Computed values

monoclinic GePdSe4 in P2/m, 2D sheet, 2 layers / rVV10 / cleaving energy 0.46 J/m²